DFT results

With DFT-r2SCAN, we obtain for Nb2Mn3Ir (space group P63/mmc) a states at the Fermi level of 0.64 per eV per atom.
With DFT-r2SCAN, we obtain for Ag4Au5Zn (space group P4/mmm, tetragonal) a states at the Fermi level of 0.27 per eV per atom.
Calculations on Y8NiCu2 (space group C2/m) with DFT-r2SCAN yield a states at the Fermi level of 0.76 per eV per atom.
Calculations on NaCuTiTeSe2 (space group P21/m) with DFT-r2SCAN yield a states at the Fermi level of 0.18 per eV per atom.
Calculations on Au2Zn3 (space group P-3m1, trigonal) with DFT-r2SCAN yield a states at the Fermi level of 0.29 per eV per atom.
With DFT-r2SCAN, we obtain for Ca3V2Cu2P4 (space group P-3m1, trigonal) a states at the Fermi level of 0.32 per eV per atom.
With DFT-r2SCAN, we obtain for TiTaFe2 (space group P4/mmm, tetragonal) a states at the Fermi level of 0.53 per eV per atom.
With DFT-r2SCAN, we obtain for Ti5GeSb2 (space group I4/mcm, tetragonal) a states at the Fermi level of 0.80 per eV per atom.
Calculations on Sc2Cr4Fe3C3 (space group C2/c) with DFT-r2SCAN yield a states at the Fermi level of 0.63 per eV per atom.
Calculations on Sr3FeSn2O9 (space group P-3m1, trigonal) with r2SCAN+U yield a states at the Fermi level of 0.068 per eV per atom.
Calculations on HfZrBi (space group P4/nmm, tetragonal) with DFT-r2SCAN yield a states at the Fermi level of 0.70 per eV per atom.
Calculations on SrCa3Cu2 (space group C2/m, monoclinic) with DFT-r2SCAN yield a states at the Fermi level of 0.74 per eV per atom.
With r2SCAN+rVV10, we obtain for CuTiSn2S5 (space group Cmc21, orthorhombic) a states at the Fermi level of 0.15 per eV per atom.
Calculations on YPdAs (space group P-62m, hexagonal) with DFT-r2SCAN yield a states at the Fermi level of 0.11 per eV per atom.
With DFT-r2SCAN, we obtain for Zr3Mn2Ag (space group P4/mmm, tetragonal) a states at the Fermi level of 0.73 per eV per atom.
Calculations on Cu2MnCr3O8 (space group R-3m, rhombohedral) with r2SCAN+U yield a states at the Fermi level of 0.17 per eV per atom.